DFT results

Calculations on NiAl₅ in P4/mmm with r2SCAN yield a plasma energy of 7.39 eV, a Fermi-surface rms average of v_F of 9.42 ×10⁵ m/s, an electrical resistivity times electron MFP of 9.04 ×10⁻¹⁶ Ω m², a minimum plasma energy ħω_p of 5.76 eV, a Drude plasma energy (maximum over directions) of 8.08 eV and a resistivity–mean free path product along the best axis of 7.87 ×10⁻¹⁶ Ω m². With HSE06, we obtain for RuVCl₆ in P31m a calculated direct gap E_g^dir of 1.59 eV. With r2SCAN, we obtain for Ag₃(AsO₄)₂ in P2₁/c an average Bader volume of Ag of 16.7 Å^3, an average Bader volume of As of 7.8 Å^3 and an average Bader volume of O of 13.8 Å^3. Calculations on TeO₂ in Pmc2₁ with r²SCAN+rVV10 yield a density of states effective mass for electrons of 2.2 m_e, a 300 K effective density of conduction-band states N_C of 8e+19 cm⁻³, an energy separation to the next conduction band of 0.00 eV, a m_h* of 1.2 m_e, a hole density-of-states effective mass of 2.5 m_e and a N_v at room temperature of 1e+20 cm⁻³. Calculations on Sr₃Zn₂In₃ in Cmcm with r2SCAN yield a shear modulus of 21.5 GPa, a Young's modulus of elasticity of 54.2 GPa, a negative ratio of transverse to axial strain of 0.26, a density ρ of 5.31 g/cm³, a bulk modulus B of 37.2 GPa and a Ranganathan–Ostoja-Starzewski anisotropy index of 0.25. Calculations on Sc₂AlSn₂ in Immm with r2SCAN yield an ε_1 at 633 nm of 0.59 and an Im(ε) at 633 nm of 17. Calculations on BaAlSi in P6₃/mmc with r2SCAN yield an average Bader volume of Ba of 29.4 Å^3, an average Bader volume of Al of 15.7 Å^3 and an average Bader volume of Si of 38.6 Å^3. Calculations on SrCuZn₁₁ in C2/m with r2SCAN yield a magnitude of e²qQ/h at the Cu site of 2.58 MHz and a highest NQR transition frequency for Cu of 1.34 MHz. Calculations on Zr₂Te in C2/m with r²SCAN+rVV10 yield a shear modulus of 40.1 GPa, a Young's modulus of elasticity of 102 GPa, a negative ratio of transverse to axial strain of 0.27, a density ρ of 6.91 g/cm³, a bulk modulus B of 74.1 GPa and a Ranganathan–Ostoja-Starzewski anisotropy index of 0.49. With r2SCAN, we obtain for EuMn₂P₂ in P3̄m1 a CIE L* of 65, a CIELAB a* of 0.00, a yellowness (b*) of -2 and a C* (CIELAB color) of 2. Calculations on Hf₄CN₃ in R3̄m with r2SCAN yield a 400–700 nm absorption cross section per volume of a sphere in water in the small-particle limit of 53 μm²/μm³ and a 700–1350 nm absorption cross section per volume of a sphere in water in the small-particle limit of 1.1 μm²/μm³. With r²SCAN+rVV10, we obtain for C₁₂H₁₁NO₂S in P1̄ a bulk elastic modulus of 11 GPa.